Computed values

## bare TiN(100), C atom (in C12H29N3Ta; bonded to 3 H and C; one of 7 alike) of the adsorbed product of the step Ta(NtBu)(NEt2)3 → Ta(NtBu)(NEt2)2* + NEt2*, coverage 0.86 per nm²
RPBE ΔSCF on r²SCAN+rVV10 geometries results
remark: not checked against measurements; the product may have lower forms; the hole is probably overscreened in this small cell
core-level C 1s binding-energy shift (relative to C bonded to 3 H and C in gaseous Ta(NtBu)(NEt2)3, C-C 1.53 Å, after adding the adsorbate-free surface's work function): -1.29 eV

## antipolar orthorhombic Pbca Hf0.5Zr0.5O2 with an uncompensated oxygen-vacancy concentration of 3.12% of O sites, on a (111) polar-phase template at 0% epitaxial strain, in its own energetically favored orientation, one Hf16Zr16O62 quasirandom configuration
r²SCAN+rVV10 results
volume per cation site: 33.22 Å³
mean in-plane stress (positive if tensile): 0.9 GPa